Calculated properties

Task: estimate the BEEF-vdW result for inverse Heusler Mn2RuSn [F-43m] (-1% biaxial strain in the (111) plane).
Answer: net magnetic moment 1.82 μB/atom

In the lab, Ti2N (P42/mnm) at ambient pressure shows a density of 4.91 g/cm³ (X-ray density).
Q: What does r²SCAN give for Ti2N [R-3m] (pressure: 8 GPa)?
A: The lattice constant a is 2.969 Å, the lattice constant c is 14.09 Å, the density is 5.082 g/cm³, the mean distance to the nearest neighbour is 2.052 Å and the mean distance from the Ti site to its 3 nearest neighbours is 2.052 Å.

Q: What does PBEsol give for Sc3IrGa2Al3 [P-62m]?
A: The elastic constant C33 is 200.3 GPa, the elastic constant C44 is 94.97 GPa, the Poisson's ratio (Hill average) is 0.221, the longitudinal speed of sound in a polycrystal is 6.001 km/s, the transverse speed of sound in a polycrystal is 3.590 km/s and the elastic Debye temperature is 457.5 K.

Task: estimate the rVV10 result for 3R-MoS2 [R3m] (+1.2% shear strain between [1-100] and [0001]).
Answer: energy relative to the unstrained cell 0.130 meV/atom and shear stress 0.193 GPa